HSE06 on r²SCAN geometries predicts that the recoil ejection of HfCl2 from the surface of Cl-exchanged hydroxylated monoclinic HfO2(-111) slab with 2.3 terminal and 2.3 bridging OH nm⁻² and 3.1 Cl nm⁻² in place of OH (outward-normal kick to the whole HfCl2 group incl. shared ligands, 5 Hf-O and 3 Cl-Hf bonds to the surface, Hf 1.83 Å below the highest atom, 1.31 nm² cell, 0 K) (remark: not checked against measurements) has an E_removal (neutral HfCl2 to infinite separation, unrelaxed) of 19.68 eV.
r²SCAN+rVV10 on r²SCAN geometries gives the recoil ejection of H from the surface of silicon (110) terminated by hydrogen on each top silicon atom, then given 4.8 more hydrogen atoms per nm² (outward normal impulse on an outermost hydrogen atom bound to 1 surface silicon atom, 1.25 nm² simulation cell at 0 K) (remark: the same calculation in r2SCAN missed its lab check on differences between elements' cohesive energies) a vertical dissociation energy for removing a neutral hydrogen atom at fixed geometry of 3.82 eV.
DFT (r2SCAN) gives the recoil ejection of MoF from the surface of F/Mo(100) at a coverage of 2.5 atoms/nm² (kick along the outward normal to the group MoF as a whole with ligands that it shared with its neighbours, which has 9 Mo-Mo and 1 F-Mo bonds to the surface and whose Mo lies 1.67 Å below the highest atom, 0.79 nm² cell at 0 K) (remark: this method missed its lab check on differences between elements' cohesive energies) an E_removal (neutral MoF to infinite separation, unrelaxed) of 7.42 eV.
RPBE on r²SCAN geometries gives the recoil ejection of N from the surface of structurally reorganized variant of NH2- and NH-bearing amorphous Si3N4 (primary knock-on atom N, 2.80 Å deeper than the outermost atom, 3 N–Si bonds to the slab, directed along the normal toward vacuum, 1.16 nm² cell, 0 K) (remark: not checked against measurements; a learned potential made the glass) a vertical dissociation energy for removing a neutral nitrogen atom at fixed geometry of 9.20 eV.